Computed values

HSE06 on r²SCAN geometries gives an H atom (neighbours In at 1.80 Å (which has 5 O), In at 2.18 Å (4 O); nearest O at 2.54 and 2.55 Å) at an O vacancy with one H 4.0 Å away (charge -1; as H on metal; the missing O was bonded to 4 In; the metals nearest to the vacant site are In at 1.7 Å, In at 1.9 Å, In at 2.0 Å, Zn at 3.7 Å and Ga at 3.8 Å) in amorphous In-Ga-Zn oxide (In:Ga:Zn = 4:1:1) (remark: such values missed their lab check, which had only other elements; a learned potential made the glass; metals trap two of the electrons, and in HSE06 such forms are almost never as stable as charge +1) a nuclear quadrupole coupling constant C_Q of ²H of 0.060 MHz and an electric field gradient asymmetry parameter of 0.20. HSE06 on r²SCAN geometries gives an H atom (neighbours Ga at 1.56 Å (which has 3 O), Zn at 2.17 Å (4 O); nearest O at 2.45 and 2.63 Å) at an O vacancy holding one H (charge +1; as H on metal; the missing O was bonded to 2 Ga and 1 Zn; nearest metals Ga at 1.7 Å, Zn at 2.0 Å, Ga at 2.5 Å, Ga at 2.8 Å and Ga at 3.2 Å) in amorphous ternary oxide containing gallium and zinc in a mole ratio of 5 to 1 (remark: such values missed their lab check, which had only other elements; a learned potential made the glass) a nuclear quadrupole coupling constant C_Q of ²H of 0.079 MHz and an electric field gradient asymmetry parameter of 0.19. HSE06 on r²SCAN geometries gives an H atom (neighbours Ga at 1.76 Å (which has 4 O), In at 1.86 Å (5 O); nearest O at 2.38 and 2.53 Å) at interstitial H (charge -1; as H on metal; nearest metals Ga at 1.8 Å, In at 1.9 Å, In at 3.0 Å, In at 3.6 Å and In at 3.7 Å) in amorphous ternary oxide containing indium and gallium in a mole ratio of 1 to 1 (remark: such values missed their lab check, which had only other elements; a learned potential made the glass; usually not the lowest form at this charge; includes a lasting rearrangement of the glass) a nuclear quadrupole coupling constant C_Q of ²H of 0.084 MHz and an electric field gradient asymmetry parameter of 0.05. HSE06 on r²SCAN geometries predicts that an H atom (of a hydroxyl; nearest O at 0.995 and 1.69 Å; its O has Ga at 1.97 Å (which has 4 O), In at 2.21 Å (6 O), In at 2.42 Å (6 O)) at interstitial H (charge +1; as a hydroxyl; nearest metals Ga at 2.3 Å, In at 2.6 Å, In at 2.6 Å, Ga at 2.7 Å and Ga at 2.7 Å) in amorphous ternary oxide containing indium and gallium in a mole ratio of 1 to 2 (remark: such values missed their lab check, which had only other elements; a learned potential made the glass) has a nuclear quadrupole coupling constant C_Q of ²H of 0.202 MHz and an electric field gradient asymmetry parameter of 0.03. LAK on r²SCAN geometries predicts that an H atom (of a hydroxyl; nearest O at 0.964 and 2.78 Å; its O has Zn at 2.04 Å (which has 4 O), Zn at 2.16 Å (6 O), Zn at 2.19 Å (4 O)) at interstitial H (charge -1; as a hydroxyl; nearest metals Zn at 2.5 Å, Zn at 2.7 Å, Zn at 2.8 Å, Zn at 2.8 Å and Ga at 3.0 Å) in amorphous phase of In-Ga-Zn-O with 1:1:4 cation stoichiometry (remark: such values missed their lab check, which had only other elements; a learned potential made the glass; metals trap two of the electrons, and in HSE06 such forms are almost never as stable as charge +1) has a nuclear quadrupole coupling constant C_Q of ²H of 0.313 MHz and an electric field gradient asymmetry parameter of 0.03. LAK on r²SCAN geometries predicts that an H atom (neighbours In at 1.89 Å (which has 4 O), In at 1.90 Å (4 O); nearest O at 2.74 and 2.79 Å) at an O vacancy holding one H (charge -1; as H on metal; the missing O was bonded to 3 In; nearest metals In at 1.8 Å, In at 2.3 Å, In at 2.5 Å, Zn at 2.9 Å and Ga at 3.0 Å) in amorphous phase of In-Ga-Zn-O with 2:3:1 cation stoichiometry (remark: such values missed their lab check, which had only other elements; a learned potential made the glass; metals trap two of the electrons, and in HSE06 such forms are almost never as stable as charge +1) has a nuclear quadrupole coupling constant C_Q of ²H of 0.054 MHz and an electric field gradient asymmetry parameter of 0.43. r2SCAN meta-GGA predicts that an H atom (neighbours Ga at 1.63 Å (which has 4 O); nearest O at 2.56 and 2.61 Å) at interstitial H (charge -1; as H on metal; nearest metals Ga at 1.6 Å, In at 2.9 Å, In at 3.1 Å, Zn at 3.2 Å and In at 3.3 Å) in amorphous phase of In-Ga-Zn-O with 10:1:1 cation stoichiometry (remark: such values missed their lab check, which had only other elements; a learned potential made the glass; the structure isn't a minimum in HSE06; usually not the lowest form at this charge) has a nuclear quadrupole coupling constant C_Q of ²H of 0.059 MHz and an electric field gradient asymmetry parameter of 0.04. r2SCAN meta-GGA gives an H atom (neighbours In at 1.87 Å (which has 5 O), In at 1.94 Å (4 O); nearest O at 2.62 and 2.74 Å) at an O vacancy with one H 2.2 Å away (charge -1; as H on metal; the missing O was bonded to 1 In and 2 Ga; the metals nearest to the vacant site are Ga at 1.0 Å, Ga at 1.8 Å, In at 2.7 Å, In at 3.0 Å and Zn at 3.4 Å) in amorphous phase of In-Ga-Zn-O with 2:1:1 cation stoichiometry (remark: such values missed their lab check, which had only other elements; a learned potential made the glass; metals trap two of the electrons, and in HSE06 such forms are almost never as stable as charge +1) a nuclear quadrupole coupling constant C_Q of ²H of 0.061 MHz and an electric field gradient asymmetry parameter of 0.15. LAK on r²SCAN geometries gives an H atom (neighbours In at 1.88 Å (which has 4 O), Zn at 1.99 Å (5 O), In at 2.16 Å (5 O); nearest O at 2.54 and 2.54 Å) at interstitial H (charge -1; as H on metal; nearest metals In at 1.9 Å, Zn at 2.0 Å, In at 2.2 Å, In at 3.0 Å and In at 3.4 Å) in amorphous ternary oxide containing indium and zinc in a mole ratio of 1 to 1 (remark: such values missed their lab check, which had only other elements; a learned potential made the glass; usually not the lowest form at this charge; includes a lasting rearrangement of the glass) a nuclear quadrupole coupling constant C_Q of ²H of 0.033 MHz and an electric field gradient asymmetry parameter of 0.47. r2SCAN meta-GGA gives an H atom (of a hydroxyl; nearest O at 0.978 and 1.81 Å; its O has Zn at 2.04 Å (which has 4 O), Zn at 2.04 Å (4 O), In at 2.26 Å (6 O)) at interstitial H (charge -1; as a hydroxyl; nearest metals Zn at 2.6 Å, In at 2.6 Å, Ga at 2.6 Å, Zn at 2.6 Å and Ga at 2.7 Å) in amorphous phase of In-Ga-Zn-O with 5:1:3 cation stoichiometry (remark: such values missed their lab check, which had only other elements; a learned potential made the glass; it may ionize in a larger cell; metals trap two of the electrons, and in HSE06 such forms are almost never as stable as charge +1; includes a lasting rearrangement of the glass) a nuclear quadrupole coupling constant C_Q of ²H of 0.248 MHz and an electric field gradient asymmetry parameter of 0.03. LAK on r²SCAN geometries gives an H atom (neighbours In at 1.77 Å (which has 4 O), In at 1.97 Å (5 O); nearest O at 2.61 and 2.70 Å) at an O vacancy holding one H (charge -1; as H on metal; the missing O was bonded to 3 In; nearest metals In at 1.9 Å, In at 2.0 Å, In at 3.4 Å, In at 3.5 Å and Zn at 3.5 Å) in amorphous ternary oxide containing indium and zinc in a mole ratio of 5 to 1 (remark: such values missed their lab check, which had only other elements; a learned potential made the glass; it may ionize in a larger cell; metals trap two of the electrons, and in HSE06 such forms are almost never as stable as charge +1) a nuclear quadrupole coupling constant C_Q of ²H of 0.080 MHz and an electric field gradient asymmetry parameter of 0.12. HSE06 on r²SCAN geometries gives an H atom (of a hydroxyl; nearest O at 0.968 and 2.17 Å; its O has Zn at 2.10 Å (which has 5 O), In at 2.21 Å (4 O), In at 2.30 Å (6 O)) at interstitial H (charge -1; as a hydroxyl; nearest metals Zn at 2.4 Å, Zn at 2.7 Å, In at 2.7 Å, In at 2.9 Å and In at 2.9 Å) in amorphous In-Ga-Zn oxide (In:Ga:Zn = 3:1:1) (remark: such values missed their lab check, which had only other elements; a learned potential made the glass; metals trap two of the electrons, and in HSE06 such forms are almost never as stable as charge +1; includes a lasting rearrangement of the glass) a nuclear quadrupole coupling constant C_Q of ²H of 0.293 MHz and an electric field gradient asymmetry parameter of 0.01.